compound  symmetry  functional  result
Zn2CaO3  C2, No. 5  SevenNet-l3i5 (machine-learned potential)  Hill-averaged shear modulus G_H 24.75 GPa; aggregate Young's modulus Y (VRH) 68.73 GPa
Ni3PtGe4  R3, No. 146  MACE-MPA-0 (machine-learned potential)  Hill-averaged shear modulus G_H 18.60 GPa; aggregate Young's modulus Y (VRH) 53.15 GPa; elastic constant C11 150.3 GPa; elastic constant C12 115.6 GPa; elastic constant C13 108.7 GPa; elastic constant C33 154.3 GPa
K2PbSnO3  C2  SevenNet-l3i5 (machine-learned potential)  Hill-averaged shear modulus G_H 9.56 GPa; aggregate Young's modulus Y (VRH) 24.49 GPa
BeCdHgSe3  P3m1  PET-OMat-S (machine-learned potential)  Hill-averaged shear modulus G_H 16.26 GPa; aggregate Young's modulus Y (VRH) 43.92 GPa; elastic constant C11 65.01 GPa; elastic constant C12 34.92 GPa; elastic constant C13 36.10 GPa; elastic constant C33 106.0 GPa